Simulation summary

[DFT-HSE06] tetragonal Na₅LaW₄O₁₆ (space group I4₁/a): calculated minimum vertical gap between the valence and conduction bands = 5.89 eV
[DFT-HSE06] tetragonal Ga₂TeSe₄ (space group I4/m): calculated minimum vertical gap between the valence and conduction bands = 2.49 eV